Simulation summary

[r2SCAN] LuN4Sc3 (space group Pm-3m): formation energy from the elements = -2.13 eV atom⁻¹
[r2SCAN] B2FeRh5Ti2 (space group P4/mbm): volume per atom = 12.5 Å3/atom